Crystal & Space group & Functional & Resistivity at 300 K [μΩ cm] \\
\hline
TaRu$_{2}$Ti & Fm$\bar{3}$m & r²SCAN & 34 \\
PtPdAgMg & Pmmm & GGA-PBEsol & 5 \\